{"compound": "willemite-II N4Si3", "method": "HSE06", "calculated band gap [eV]": 5.53, "observed": "N4Si3 (amorphous): band gap 5.0 eV (298 K)"}
{"compound": "Be3WN4", "space_group": "I-42m", "method": "G0W0 with spin-orbit coupling", "calculated band gap [eV]": 4.57}
{"compound": "Mg3BeS4", "space_group": "Pmn21", "method": "DD-RSH-CAM", "calculated band gap [eV]": 5.68}
{"compound": "Zn4PSeSBr", "space_group": "I-4", "method": "HSE06", "calculated band gap [eV]": 2.63}
{"compound": "tetragonal beta-Bi2O3", "method": "r²SCAN", "calculated band gap [eV]": 2.10, "observed": "band gap 2.58 eV (β, tetragonal)"}
{"compound": "Pb3SSe2", "space_group": "Pmmn, No. 59", "method": "HSE06 with spin-orbit coupling", "calculated band gap [eV]": 0.20}
{"compound": "La12RuIr6", "space_group": "R-3", "method": "r²SCAN", "calculated band gap [eV]": 0.00}
{"compound": "In5Sb3SnTe", "space_group": "P1, No. 1", "method": "HSE06+D3", "calculated band gap [eV]": 0.53}
{"compound": "Ba5MgSc2W2O15", "space_group": "R-3m", "method": "HSE06", "calculated band gap [eV]": 4.08}
{"compound": "Al2F8Sn", "space_group": "P2/c, No. 13", "method": "HSE06", "calculated band gap [eV]": 5.99}
{"compound": "OZn", "space_group": "Cmmm, No. 65", "method": "HSE06", "calculated band gap [eV]": 2.23, "observed": "OZn (wurtzite, P63mc): band gap 3.37 eV (bulk)"}
{"compound": "Al2As4KS10Tl", "space_group": "P1, No. 1", "method": "HSE06", "calculated band gap [eV]": 2.56}
{"compound": "HfS6Zn4", "space_group": "P2/m, No. 10", "method": "HSE06", "calculated band gap [eV]": 1.17}
{"compound": "HfO4Pt", "space_group": "Cmmm, No. 65", "method": "HSE06", "calculated band gap [eV]": 2.21}
{"compound": "Li5S4Sc", "space_group": "Pmmn, No. 59", "system": "start: r²SCAN", "method": "GW (G0W0@r2SCAN)", "calculated band gap [eV]": 5.41}
{"compound": "Si4C4F", "space_group": "P-3m1", "method": "HSE06", "calculated band gap [eV]": 1.63}
{"compound": "Ag7Ga7HgMnO8S8", "space_group": "P1, No. 1", "method": "r2SCANh", "calculated band gap [eV]": 1.86}
{"compound": "Ag2KS4Sb", "space_group": "I-42m, No. 121", "method": "r2SCAN+rVV10", "calculated band gap [eV]": 0.58}
{"compound": "Ca5Mo6O30Zn7", "space_group": "P-1, No. 2", "system": "start: r²SCAN", "method": "GW (G0W0@r2SCAN)", "calculated band gap [eV]": 5.31}
{"compound": "Al5BiMg3Te9", "space_group": "P1, No. 1", "method": "HSE06", "calculated band gap [eV]": 2.34}
{"compound": "NaBC", "space_group": "P63/mmc", "method": "r²SCAN", "calculated band gap [eV]": 1.34}
{"compound": "BCrO3", "space_group": "R-3c, No. 167", "method": "HSE06", "calculated band gap [eV]": 4.51}
{"compound": "Al2In4S9", "space_group": "P2_1, No. 4", "method": "HSE06", "calculated band gap [eV]": 2.70}
{"compound": "ordered Mg0.25Zn0.75Se", "space_group": "I-42m, No. 121", "method": "DD-r2SCANH with spin-orbit coupling", "calculated band gap [eV]": 3.08}
{"compound": "SbScSe3", "space_group": "R3m, No. 160", "method": "HSE06", "calculated band gap [eV]": 1.24}
{"compound": "B6Ba2O12Pb", "space_group": "R-3, No. 148", "method": "HSE06", "calculated band gap [eV]": 5.36}
{"compound": "Al(TeO3)(OH)", "space_group": "P21/m", "method": "r2SCAN+D4", "calculated band gap [eV]": 3.69}
{"compound": "CdCu2S3SeSn", "space_group": "Cm, No. 8", "method": "HSE06", "calculated band gap [eV]": 0.97}
{"compound": "Li29MgZnO(CN2)15(NH2)", "space_group": "Cm, No. 8", "method": "r2SCAN+rVV10", "calculated band gap [eV]": 3.90}
{"compound": "BiLi7S2", "space_group": "Pnma, No. 62", "method": "r2SCAN+rVV10", "calculated band gap [eV]": 2.41}
{"compound": "rutile TiO2", "space_group": "P42/mnm", "method": "HSE06", "calculated band gap [eV]": 3.39, "observed": "band gap 3.05 eV (rutile, approximate)"}
{"compound": "Al7F30KSi2", "space_group": "P-3, No. 147", "method": "HSE06", "calculated band gap [eV]": 9.49}